Compound & Symmetry & Case & Theory & Result \\
\hline
Co3Al9Si & P63/mmc & - & r²SCAN & ħω_p 3.6 eV; root-mean-square Fermi velocity 0.53 ×10⁶ m/s; N_↑(E$_F$) + N_↓(E$_F$) 0.23 per eV per atom; dimensionless electron–phonon coupling (EPC) strength λ 0.21; transport e-ph coupling strength (λ$_{tr}$) 0.20; phonon energy at which the cumulative transport electron-phonon coupling reaches half its total 30 meV \\
La4NiCo3O12 & P-1 & at 600 K & r²SCAN+U & median mean free path Λ of thermal energy carriers 7.3 nm; thermal-conductivity-weighted median phonon group velocity 2.7 km/s; τ$_{median}$ of heat-conducting phonons 2.7 ps \\